DFT results

With TASK, we obtain for the H-decorated V_O near the interface between the (001) face of monoclinic HfO₂ and amorphous SiO₂ (1.5 Å into the monoclinic HfO2 from interface 1) (remark: one site in one model; a metastable level in HSE06; the defect moves or rebonds away from this site; includes a wider rearrangement of the stack; the same calculation in HSE06 missed its lab check) a (0/-1) charge transition level above the VBM of monoclinic HfO₂ of 3.98 eV.
Calculations on a surface O atom (bonded to H and Ga, and to Zr of the adsorbate; accepting an H bond from O; 0.5 Å below the adsorbate-free surface's top heavy atom) beside the adsorbed product of the step O-H* + ZrCp(NMe2)3 → O-Zr(C5H5)(NMe2)2* + HNMe2 on hydroxylated β-Ga₂O₃(010) (5.8 terminal OH/nm², 5.8 bridging OH/nm²) (coverage 0.73 per nm²) with r2SCAN on r2SCAN+rVV10 geometries (remark: the product may have lower forms) yield a ground-state QTAIM charge of O of -1.29 e and a QTAIM charge of O in the presence of the core hole, including the hole's charge of -0.81 e.
Calculations on iridium at the zinc position in zinc telluride with r2SCAN+rVV10 with HSE06 band edges (remark: spin-orbit coupling matters here, and is left out; less sure for a partly filled d or f shell; a charge may not be stable) yield a (+/2+) charge transition level above the VBM of 0.17 eV, a (+/2+) charge transition level below the CBM of 2.15 eV, a (2-/-) charge transition level above the VBM of 2.25 eV and a (2-/-) charge transition level below the CBM of 0.07 eV.
Calculations on the recoil ejection of F from the surface of H-terminated Si(110) (initially one H per surface Si) with 4.8 H atoms per nm² replaced by F (kick along the outward normal to the F atom, which has 1 F-Si bond to the surface and lies 0.01 Å below the highest atom, 1.25 nm² cell at 0 K, one trajectory after a recoil of 7.096 eV) with r2SCAN molecular dynamics yield a magnetisation integrated within the F's atomic spheres at t = 6.57 fs of 0.00 Bohr magnetons, a magnetisation integrated within the F's atomic spheres at t = 14.18 fs of 0.00 Bohr magnetons, a magnetisation integrated within the F's atomic spheres at t = 23.05 fs of 0.00 Bohr magnetons, a magnetisation integrated within the F's atomic spheres at t = 33.55 fs of 0.40 Bohr magnetons, a magnetisation integrated within the F's atomic spheres at t = 47.05 fs of 0.51 Bohr magnetons and a magnetisation integrated within the F's atomic spheres at t = 63.55 fs of 0.56 Bohr magnetons.
Calculations on an O atom (bonded to 3 Ga; 3.18 Å from the defect) at interstitial H (charge +1; as a hydroxyl; nearest metals Ga at 2.4 Å, Ga at 2.4 Å, Ga at 2.8 Å, Zn at 2.9 Å and Ga at 3.0 Å) in amorphous In-Ga-Zn oxide (In:Ga:Zn = 1:4:1) with r²SCAN (remark: such values missed their lab check; a learned potential made the glass) yield a ¹⁷O NMR quadrupolar coupling parameter C_Q of 5.34 MHz and a quadrupolar asymmetry of 0.55.
Calculations on an O atom (bonded to 3 Ga; 3.99 Å from the defect) at an O vacancy holding two H (charge 0; as two H on metals; the missing O was bonded to 1 In and 2 Ga; nearest metals Ga at 2.0 Å, In at 2.0 Å, Ga at 2.4 Å, Ga at 3.0 Å and Ga at 3.2 Å) in a-InGaO (In:Ga = 1:5) with HSE06 on r2SCAN geometries (remark: such values missed their lab check; a learned potential made the glass) yield a ¹⁷O NMR quadrupolar coupling parameter C_Q of 6.21 MHz.
With TASK on r2SCAN geometries, we obtain for heavily aluminum-doped 4H-SiC (P6_3mc) with 0.781% carbon-site substitution (3.8×10²⁰ cm⁻³) (periodic array of neutral dopants, site beside 4 Si (quasi-cubic), at the undoped r2SCAN lattice, site symmetry 3m, no spin-orbit coupling) (remark: not checked against measurements; another form is close in energy, and other methods may prefer it) a calculated majority-spin in-gap impurity band centroid above the valence band edge of 0.97 eV, a calculated lowest energy of the dopant-induced majority-spin band in the gap, referenced to the top of the valence band of 0.74 eV, a calculated in-gap impurity band (IB) upper edge for majority spin (VBM = 0) of 1.17 eV, an in-gap impurity band filling (majority spin) of 100 %, an Al-projected weight of the in-gap impurity band (majority spin) of 20 % and a weight of the majority-spin in-gap impurity band on the neighbors of Al of 29 %.
Calculations on interstitial H in ZrSiO4 (I41/amd) (charge -1, C2h symmetry, local vibrational mode: the 2nd highest of 2, a bend or wag of H across its bonds to Si and Si) with r²SCAN yield a harmonic vibrational wavenumber of 1438 cm^-1.
Calculations on the etch step SF6(g) → F (on 1 Hf) + SF5 (on 1 Hf and 1 O) (SF6 breaking its S-F bond) on pristine amorphous HfO₂ surface (1.19 nm² cell) with RPBE//r2SCAN+rVV10 (remark: not checked against measurements; a lower path may exist; one patch of a glass that a learned potential made) yield a forward activation barrier starting from the adsorbed reactant of 0.63 eV, a transition state energy with respect to the separated reactants of 0.99 eV, a reverse activation barrier, E_a,rev of 1.54 eV and a largest cumulative energy rise between any state and a later one on the reaction pathway of 0.99 eV.
Calculations on the band of the symmetric stretch of H bonded to Ru and Si (mixed with the antisymmetric stretch of H bonded to Ru and Si; 2 modes per cell) at the reacting site after the step SiH3(NiPr2) → SiH3* + NiPr2* on pristine Ru(0001) (1.0 nm² cell) with r2SCAN+rVV10 (remark: such values missed their lab check in r2SCAN+rVV10; the product may have lower forms) yield an intensity-weighted centroid of the harmonic frequencies of 1725 cm^-1 and a harmonic frequency with H replaced by D of 1226 cm^-1.
Calculations on a single F atom inserted into amorphous Cu₅₀Ta₅₀ (mean over cells, without zero-point energy) with r²SCAN (remark: not checked against measurements; a learned potential made the glass) yield a solution energy per atom at the most stable site relative to F₂ gas of -2.58 eV.
With r²SCAN, we obtain for 4H-SiC (P63mc) with a substitutional Mg concentration of 3.0×10²¹/cm³ (6.25% of Si lattice sites) (periodic array of neutral dopants, site beside 4 C (quasi-cubic), at the undoped r2SCAN lattice, site symmetry 3m, no spin-orbit coupling) (remark: not checked against measurements; another form is close in energy, and other methods may prefer it) a magnetic moment per dopant atom of 2 Bohr magnetons, a magnetic moment of the magnesium atom of 0.08 Bohr magnetons and a magnetic moment on the ligands of Mg of 0.98 Bohr magnetons.